Computed values

Crystal & Symmetry & Method & Result \\
\hline
Li2 O3 Ta1 & #71 & r2SCAN meta-GGA & interband ε2 (0.5 eV) 2.0; interband ε2 (0.75 eV) 0.02; interband ε2 (1 eV) 0.07; interband ε2 (1.25 eV) 0.08; interband ε2 (1.5 eV) 0.07; interband ε2 (2 eV) 0.06 \\
Ir2GeSi & P21/m & r2SCAN meta-GGA & interband ε2 (3 eV) 15; interband ε2 (5 eV) 13 \\
Ca1 Ga8 Ni4 & #139 & r2SCAN meta-GGA & interband ε2 (3 eV) 19; interband ε2 (5 eV) 11 \\
Ag3 Mg1 Zn1 & #15 & r2SCAN meta-GGA & interband ε2 (0.5 eV) 80; interband ε2 (0.75 eV) 37; interband ε2 (1 eV) 21; interband ε2 (1.25 eV) 11; interband ε2 (1.5 eV) 7.0; interband ε2 (2 eV) 5.9 \\
Al1 C2 Mn4 Zn1 & #187 & r2SCAN meta-GGA & interband ε2 (0.5 eV) 29; interband ε2 (0.75 eV) 83; interband ε2 (1 eV) 37; interband ε2 (1.25 eV) 29; interband ε2 (1.5 eV) 22; interband ε2 (2 eV) 20 \\
As3 Ca2 Ge1 Pd4 & #115 & r2SCAN meta-GGA & interband ε2 (0.5 eV) 59; interband ε2 (0.75 eV) 43; interband ε2 (1 eV) 32; interband ε2 (1.25 eV) 25; interband ε2 (1.5 eV) 19; interband ε2 (2 eV) 8.8 \\
La2 Rh2 Zn1 & #71 & r2SCAN meta-GGA & interband ε2 (3 eV) 19; interband ε2 (5 eV) 6.8 \\
Al6 La2 Zn3 & #189 & r2SCAN meta-GGA & interband ε2 (3 eV) 19; interband ε2 (5 eV) 6.6 \\
In1 Ir1 Pt1 Zr1 & #119 & r2SCAN meta-GGA & interband ε2 (3 eV) 18; interband ε2 (5 eV) 14 \\
Ni1 P1 Sb1 & #14 & r2SCAN meta-GGA & interband ε2 (3 eV) 21; interband ε2 (5 eV) 8.1 \\
As1 Ge1 W1 & #12 & r2SCAN meta-GGA & interband ε2 (0.5 eV) 23; interband ε2 (0.75 eV) 16; interband ε2 (1 eV) 13; interband ε2 (1.25 eV) 12; interband ε2 (1.5 eV) 14; interband ε2 (2 eV) 13 \\
Au4 Ca1 Ga4 & #137 & r2SCAN meta-GGA & interband ε2 (3 eV) 11; interband ε2 (5 eV) 4.4 \\